tetragonal Cr1 F6 Hf1 (I4/mmm) / DFT (LDA) (remark: without LO-TO splitting) / top zone-centre optical mode 680 cm-1
AgAlGeS4 (I-4), +2% uniaxial strain along [001] / DFT-PBEsol / photon energy at which the absorption coefficient reaches 10 μm⁻¹ 2.402 eV / 589 nm reflectivity 26.20 % / n at 589 nm 3.097 / 589 nm extinction coefficient 0.025 / n at 193 nm 2.239 / 193 nm extinction coefficient 1.783
TbCu4Au (F-43m) / DFT-PBEsol / calculated band gap 0.00 eV
cubic Au2 F4 Li1 (Fd-3m) / r2SCAN+D3(BJ) / density of states within about 0.4 eV of the Fermi energy 1.366 states/eV per atom